{"formula": "RbK4AuSb2", "sg": "R-3m", "xc": "PBEsol", "directionally averaged hole effective mass (harmonic mean) [m0]": 0.712, "Hill-averaged shear modulus GH [GPa]": 6.09, "Hill Young's modulus EH [GPa]": 16.35, "elastic stiffness c11 [GPa]": 32.76, "elastic stiffness c12 [GPa]": 13.55}
{"formula": "CdTa2O6", "sg": "Imm2", "xc": "GAM", "directionally averaged hole effective mass (harmonic mean) [m0]": 2.116}
{"formula": "NaAu3ZrSe4", "sg": "P-43m", "xc": "HLE16", "directionally averaged hole effective mass (harmonic mean) [m0]": 0.743}
{"formula": "AcAgOSe", "sg": "P4/nmm", "xc": "WC", "directionally averaged hole effective mass (harmonic mean) [m0]": 0.360}
{"formula": "Ag4Zn2Si2Se3S5", "sg": "P1", "xc": "r²SCAN", "directionally averaged hole effective mass (harmonic mean) [m0]": 0.742, "Hill-averaged shear modulus GH [GPa]": 19.32, "Hill Young's modulus EH [GPa]": 52.50, "highest phonon frequency at q = 0 for the cell used in the calculation [cm⁻¹]": 506.9, "mixing enthalpy with respect to Pc Ag2ZnSiS4 and Pc Ag2ZnSiSe4 [meV per atom]": 0.622, "isotropic Poisson ratio (VRH)": 0.359}
{"formula": "MgBeZn2Te4", "sg": "P3m1", "xc": "PBEsol+U", "directionally averaged hole effective mass (harmonic mean) [m0]": 0.348}
{"formula": "InBN2", "sg": "P-4m2", "xc": "r²SCAN", "directionally averaged hole effective mass (harmonic mean) [m0]": 0.345}
{"formula": "Al3ScO6", "sg": "R-3", "xc": "r²SCAN", "remark": "doubtful", "directionally averaged hole effective mass (harmonic mean) [m0]": 3.732}
{"formula": "MgAg2SiSe4", "sg": "Pmn21", "xc": "PBEsol", "directionally averaged hole effective mass (harmonic mean) [m0]": 0.528, "Hill-averaged shear modulus GH [GPa]": 14.20, "Hill Young's modulus EH [GPa]": 39.02, "isotropic Poisson ratio (VRH)": 0.374, "longitudinal sound velocity vl (polycrystalline) [km s⁻¹]": 3.768}
{"formula": "Cs2Rb2CdP2", "sg": "R-3m", "xc": "optB88-vdW", "directionally averaged hole effective mass (harmonic mean) [m0]": 1.228}
{"formula": "K2CdSnO4", "sg": "I-4", "xc": "vdW-DF3-opt2", "directionally averaged hole effective mass (harmonic mean) [m0]": 1.515}
{"formula": "LiZn2AlO4", "sg": "I-42m", "xc": "PBEsol", "directionally averaged hole effective mass (harmonic mean) [m0]": 0.962, "Hill-averaged shear modulus GH [GPa]": 46.49, "Hill Young's modulus EH [GPa]": 123.7, "elastic stiffness c11 [GPa]": 152.0, "elastic stiffness c12 [GPa]": 98.35}